DFT results

crystal & symmetry & system & functional & result \\
\hline
MoVS4 & P-6m2 & - & DFT-r2SCAN & density of electronic states g(E) within roughly 0.2 eV on either side of the Fermi level 0.094 states/eV per atom; near-E$_F$ spin polarization -50.22 %; largest local spin magnetic moment μ$_{spin}$ 0.971 μ_B \\
ScNbVMo & Pm & under uniaxial strain of +0.75% in the [100] direction & PW91 & density of electronic states g(E) within roughly 0.2 eV on either side of the Fermi level 1.290 states/eV per atom; ⟨v$_F$⟩ 2.824 10⁵ m/s \\
NiTeSe & P3m1 & under uniaxial strain of -1% in the [0001] direction & DFT-r2SCAN & density of electronic states g(E) within roughly 0.2 eV on either side of the Fermi level 0.438 states/eV per atom; ⟨v$_F$⟩ 5.594 10⁵ m/s \\
PbSnSbF & Amm2 & - & DFT (LDA) & density of electronic states g(E) within roughly 0.2 eV on either side of the Fermi level 0.420 states/eV per atom; ⟨v$_F$⟩ 6.082 10⁵ m/s \\